Calculated properties

Compound & System & Theory & Remark & Result \\
\hline
wurtzite ZnO with Cd on 4.17% of the cation sites & stress-free, one quasi-random Zn46Cd2O48 cell, lowest unconstrained path found for polarization reversal in 48 formula units & r2SCAN+rVV10 & - & volume per cation site (at the transition state) 24.25 Å³; c/a ratio (at the transition state) 1.612; calculated band gap (at the transition state) 1.12 eV \\
antipolar Pbca polymorph of ZrO2 co-substituted with gadolinium (6.25% of metal sites) and silicon (3.12% of metal sites) and compensated by oxygen vacancies (1.56% of oxygen sites) & zero external stress, random alloy modelled by one Zr29Gd2SiO63 SQS & r2SCAN+rVV10 & - & volume per cation site 34.01 Å³ \\
wurtzite Al0.67Sc0.33N with Ga on 16.7% of the cation sites & (0001) film at 0% biaxial strain, one quasi-random Al24Sc16Ga8N48 cell & r2SCAN+rVV10 & - & volume per cation site 23.37 Å³; c/a ratio 1.544; mean internal parameter u 0.3924; mean in-plane stress (positive if tensile) 0.0 GPa \\
tetragonal (P42/nmc) ZrO2 co-doped with Al on 3.12% and Sc on 3.12% of the cation sites, with compensating vacancies on 1.56% of the O sites & zero external stress, random alloy modelled by one Zr30AlScO63 SQS & r2SCAN+rVV10 & - & volume per cation site 33.29 Å³ \\
barium-doped ZrO2 in the polar Pca2_1 phase, Ba on 3.12% of cation sites with compensating V_O on 1.56% of O sites & film constrained in plane to the (001) net of the polar phase, biaxially strained by +2%, own lowest-energy orientation, alloy modeled by one Zr31BaO63 SQS & r2SCAN+rVV10 & - & volume per cation site 34.90 Å³; mean in-plane stress (positive if tensile) 5.0 GPa \\
calcium and germanium co-doped AlN, hexagonal BN-like polymorph with planarity enforced, 12.5% and 12.5% of cation sites respectively & zero external stress, random alloy modelled by one Al36Ca6Ge6N48 SQS & r2SCAN+rVV10 & - & volume per cation site 21.14 Å³; c/a ratio 1.269 \\
strontium-doped HfO2 in the polar Pca2_1 phase, Sr on 3.12% of cation sites with compensating V_O on 1.56% of O sites & (111) film under -1% biaxial strain, one quasirandom Hf31SrO63 supercell, lowest of the unconstrained polarization-reversal paths found, 32 f.u. reversed & r2SCAN+rVV10 & - & volume per cation site (at the transition state) 33.31 Å³; calculated band gap (at the transition state) 4.30 eV \\
Pca2₁ ZrO2 & (001)-oriented film, 0% biaxial strain & r2SCAN+rVV10 & - & volume per cation site 33.90 Å³; mean polar displacement of the anions from their fluorite sites 0.289 Å; mean in-plane stress (positive if tensile) 0.0 GPa \\
(La, Nb)-codoped t-HfO2 (P42/nmc) with dopants on 6.25% and 6.25% of cation sites, respectively & zero external stress, random alloy modelled by one Hf28La2Nb2O64 SQS & r2SCAN+rVV10 & the tetragonal cell is distorted, and is tetragonal only on average & volume per cation site 33.78 Å³ \\
wurtzite Al0.75Sc0.25N with Lu on 2.08% of the cation sites & stress-free, one quasi-random Al35Sc12LuN48 cell, lowest unconstrained path found for polarization reversal in 48 formula units & r2SCAN+rVV10 & - & volume per cation site (at the transition state) 22.98 Å³; c/a ratio (at the transition state) 1.545; calculated band gap (at the transition state) 3.26 eV \\
polar o-HfO2 with 25% of the cations replaced by Sn & zero external stress, one special quasi-random Hf24Sn8O64 cell, domain-wall-free switching with interchange of the spacer and polar layers & r2SCAN+rVV10 & - & volume per cation site (at the transition state) 34.57 Å³; calculated band gap (at the transition state) 4.20 eV \\
layered hexagonal (held flat) GaN with Zn on 25% of the cation sites and Hf on 25% of the cation sites & stress-free, one quasi-random Ga24Zn12Hf12N48 cell & r2SCAN+rVV10 & - & volume per cation site 23.85 Å³; c/a ratio 1.348 \\
wurtzite AlN with Ga on 8.33% of the cation sites and La on 8.33% of the cation sites & stress-free, one quasi-random Al40Ga4La4N48 cell & r2SCAN+rVV10 & - & volume per cation site 22.34 Å³; c/a ratio 1.604; mean internal parameter u 0.3817 \\
polar o-Hf0.5Zr0.5O2 with 6.25% of the cations replaced by Te & zero external stress, one special quasi-random Hf15Zr15Te2O64 cell, domain-wall-free switching with interchange of the spacer and polar layers & r2SCAN+rVV10 & another path to the same state is lower & volume per cation site (at the transition state) 36.44 Å³; calculated band gap (at the transition state) 3.47 eV \\
wurtzite GaN with Y on 33.3% of the cation sites & (0001) film at -1% biaxial strain, one quasi-random Ga32Y16N48 cell, lowest unconstrained path found for polarization reversal in 48 formula units & r2SCAN+rVV10 & - & volume per cation site (at the transition state) 26.56 Å³; c/a ratio (at the transition state) 1.612; calculated band gap (at the transition state) 2.09 eV \\
rock salt Al0.83Sc0.17N with Lu on 12.5% of the cation sites & stress-free, one quasi-random Al34Sc8Lu6N48 cell & r2SCAN+rVV10 & - & volume per cation site 19.01 Å³ \\
monoclinic (P21/c) HfO2 with Ce on 6.25% of the cation sites & clamped to the polar phase's (111) plane at -1% biaxial strain, in its own lowest orientation, one quasi-random Hf30Ce2O64 cell & r2SCAN+rVV10 & the monoclinic phase is strongly distorted & volume per cation site 34.93 Å³; mean in-plane stress (positive if tensile) -0.4 GPa \\
w-GaN:Gd with Gd at 16.7% of cation sites & (0001)-oriented film at -3% biaxial strain, single Ga40Gd8N48 special quasirandom structure & r2SCAN+rVV10 & - & volume per cation site 23.77 Å³; c/a ratio 1.689; mean internal parameter u 0.3711; mean in-plane stress (positive if tensile) -10.7 GPa \\
barium-doped Hf0.5Zr0.5O2 in the polar Pca2_1 phase, Ba on 3.12% of cation sites with compensating V_O on 1.56% of O sites & zero external stress, one special quasi-random Zr16Hf15BaO63 cell, domain-wall-free switching with interchange of the spacer and polar layers & r2SCAN+rVV10 & - & volume per cation site (at the transition state) 34.01 Å³; calculated band gap (at the transition state) 4.34 eV \\
wurtzite ZnO with Cd on 50% of the cation sites & stress-free, one quasi-random Zn24Cd24O48 cell, uniform polarization reversal through the layered hexagonal structure & r2SCAN+rVV10 & - & volume per cation site (at the transition state) 26.31 Å³; c/a ratio (at the transition state) 1.293; calculated band gap (at the transition state) 0.61 eV \\
polar orthorhombic (Pca21) ZrO2 with Y on 6.25% of the cation sites, Ge on 3.12% of the cation sites and compensating vacancies on 1.56% of the O sites & stress-free, one quasi-random Zr29Y2GeO63 cell, uniform polarization reversal with oxygen crossing the cation planes, through Pbcm & r2SCAN+rVV10 & - & volume per cation site (at the transition state) 33.33 Å³; calculated band gap (at the transition state) 3.90 eV \\
calcium-doped ZrO2 in the polar Pca2_1 phase, Ca on 6.25% of cation sites with compensating V_O on 3.12% of O sites & zero external stress, single Zr30Ca2O62 SQS cell, concerted ferroelectric switching by O migration across the cation layers via Pbcm & r2SCAN+rVV10 & the polar phase is strongly distorted & volume per cation site (at the transition state) 33.58 Å³; calculated band gap (at the transition state) 3.67 eV \\
polar orthorhombic (Pca21) ZrO2 with Lu on 12.5% of the cation sites and Ta on 12.5% of the cation sites & zero external stress, random alloy modelled by one Zr24Lu4Ta4O64 SQS & r2SCAN+rVV10 & - & volume per cation site 33.85 Å³; mean polar displacement of the anions from their fluorite sites 0.288 Å \\
GaN (wurtzite), Mg content 16.7% and Zr content 16.7% of cation sites & (0001)-oriented film at +2% biaxial strain, single Ga32Mg8Zr8N48 special quasirandom structure & r2SCAN+rVV10 & - & volume per cation site 24.87 Å³; c/a ratio 1.524; mean internal parameter u 0.3930; mean in-plane stress (positive if tensile) 5.8 GPa \\
hexagonal AlN (layered, basal planes fixed flat) with 12.5% Zn cation-site occupancy and a compensating N-site vacancy fraction of 4.17% & zero external stress, random alloy modelled by one Al42Zn6N46 SQS & r2SCAN+rVV10 & - & volume per cation site 19.85 Å³; c/a ratio 1.256 \\
calcium-doped ZrO2 in the polar Pca2_1 phase, Ca on 3.12% of cation sites with compensating V_O on 1.56% of O sites & (001) epitaxial film, biaxial strain of -1%, alloy modelled by one Zr31CaO63 SQS, spatially uniform switching where the spacer layers turn polar and the polar layers turn into spacers & r2SCAN+rVV10 & - & volume per cation site (at the transition state) 33.64 Å³; calculated band gap (at the transition state) 4.16 eV \\
Pbca ZrO2 doped with 3.12% Sn on the cation sublattice plus 3.12% uncompensated vacancies on the O sublattice & zero external stress, random alloy modelled by one Zr31SnO62 SQS & r2SCAN+rVV10 & - & volume per cation site 33.67 Å³ \\
layered hexagonal (held flat) Al0.75Sc0.25N with In on 16.7% of the cation sites & stress-free, one quasi-random Al28Sc12In8N48 cell & r2SCAN+rVV10 & - & volume per cation site 22.87 Å³; c/a ratio 1.270 \\
ZrO2 + 9.38 at.% Ni (cation basis), orthorhombic Pbca, antipolar, with 4.69% of O sites empty to balance the dopant charge & zero external stress, random alloy modelled by one Zr29Ni3O61 SQS & r2SCAN+rVV10 & - & volume per cation site 33.54 Å³; net spin moment of the cell (from a start with parallel spins) 6 μB \\
polar orthorhombic (Pca21) ZrO2 with uncompensated vacancies on 1.56% of the O sites & stress-free, Zr32O63 cell, uniform polarization reversal with oxygen crossing the cation planes, through Pbcm & r2SCAN+rVV10 & - & volume per cation site (at the transition state) 32.85 Å³; calculated band gap (at the transition state) 1.93 eV \\
t-phase Hf0.5Zr0.5O2 (P42/nmc) with 6.25% Y (cation-site basis) and 1.56% compensating O vacancies (O-site basis) & film constrained in plane to the (111) net of the polar phase, biaxially strained by -1%, own lowest-energy orientation, alloy modeled by one Hf15Zr15Y2O63 SQS & r2SCAN+rVV10 & - & volume per cation site 33.42 Å³; mean in-plane stress (positive if tensile) -1.3 GPa \\
calcium-doped Hf0.5Zr0.5O2 in the polar Pca2_1 phase, Ca on 3.12% of cation sites with compensating V_O on 1.56% of O sites & film orientation (111), biaxial strain +2%, one Zr16Hf15CaO63 SQS, switching path: uniform, via tetragonal & r2SCAN+rVV10 & the tetragonal structure is no minimum here, so the path may pass by others & volume per cation site (at the transition state) 34.11 Å³; calculated band gap (at the transition state) 4.33 eV \\